Ca2Rh3Zn (space group R-3m), neutral Zn-on-Rh antisite, 24-atom cell / HSE12s / N(E) within ~0.4 eV of EF: 0.401 states/eV per atom
BaTa3NbO6 (space group Pmmm) / vdW-DF-C09 / N(E) within ~0.4 eV of EF: 0.229 states/eV per atom
Mg2Rh (space group Cmcm), neutral magnesium vacancy (V_Mg) (12-fold site), 36-atom host supercell / r²SCAN / N(E) within ~0.4 eV of EF: 0.306 states/eV per atom
Ta6CoSn2 (space group P31m), neutral tantalum-on-tin antisite defect (Ta_Sn), 27-atom host supercell / HSEsol / N(E) within ~0.4 eV of EF: 0.491 states/eV per atom
Ba2CaReO6 (space group Fm-3m) / r2SCAN+SOC / N(E) within ~0.4 eV of EF: 0.420 states/eV per atom
Ti2Sn3Se10 (space group P-1), antimony substituting for tin (Sb_Sn) (site 2 of 2), 1 of 6 replaced / r2SCAN+D3(BJ) / N(E) within ~0.4 eV of EF: 0.268 states/eV per atom
Mg3HfIn4 (space group C2/m), lead substituting for magnesium (Pb_Mg) (next to 4 Hf and 8 In), 1 of 12 replaced / r²SCAN / N(E) within ~0.4 eV of EF: 0.434 states/eV per atom
WMoSi4C6 (space group P3m1), aluminum substituting for silicon (Al_Si) (site 1 of 4), 1 of 16 replaced / BEEF-vdW / N(E) within ~0.4 eV of EF: 0.304 states/eV per atom
VCrIr6 (space group P-6m2), neutral vanadium-on-iridium antisite defect (site 1 of 2), 24-atom host supercell / r²SCAN / N(E) within ~0.4 eV of EF: 0.691 states/eV per atom
L12 MnNi3 (space group Pm-3m), Li substituting for Mn, 1 in 8 / r2SCAN+rVV10 / N(E) within ~0.4 eV of EF: 0.696 states/eV per atom / spin polarization around the Fermi energy: -30.11 % / net μ_spin per cell: 39.97 Bohr magnetons / max. atomic spin moment ms: 3.620 Bohr magnetons
Nb3Co (space group Pm-3n), neutral niobium-on-cobalt antisite defect (Nb_Co), 32-atom host supercell / HSE06 / N(E) within ~0.4 eV of EF: 0.608 states/eV per atom
RhPdGa (space group I4mm), cadmium substituting for palladium (Cd_Pd), 1 of 9 replaced / r²SCAN / N(E) within ~0.4 eV of EF: 0.562 states/eV per atom